Simulation summary

ThCr2Si2-type Ru$_{2}$BaAs$_{2}$ (101), slab thickness = 7.8 Å by rev-vdW-DF2 => DOS within ~0.2 eV of E$_{F}$ 1.016 states/eV per atom
Ru$_{5}$Ti$_{4}$Ge (#123) by MACE-MPA-0 (machine-learned potential) => atomic volume 14 A^3/atom
Pd$_{3}$Hf (#221), point defect Ti$_{Hf}$, 1 of 8 replaced by HSE06 hybrid DFT (remark: doubtful: the average over energy may be far from the value at the Fermi level itself, and can even change the other way) => DOS within ~0.4 eV of E$_{F}$ 0.110 states/eV per atom
ordered Cd$_{0.25}$Zn$_{0.75}$S$_{0.5}$Te$_{0.5}$ (#6), point defect Te$_{Cd}^{×}$, vs. pure elements, 32 atoms/cell by r2SCAN meta-GGA => E$_{form}$ 2.7 eV
4H-NbSe2 (P-6m2), W substituting for Nb (site 3 of 3), 1 in 12 by r2SCAN+D3(BJ) (remark: doubtful) => length of lattice vector c 25.33 Å
Ca$_{5}$SbP$_{2}$ (#69), point defect Bi$_{P}$, 1 of 8 replaced by DFT (PBEsol) => ΔE$_{sub}$ 1.4 eV
MnCo2Se6 (C2/m) by rVV10 => ΔH$_{f}$ -0.3 eV atom⁻¹
Mo$_{5}$Ti$_{3}$ (010) (#12), slab thickness = 9.0 Å by HSE06 hybrid DFT => DOS within ~0.2 eV of E$_{F}$ 0.725 states/eV per atom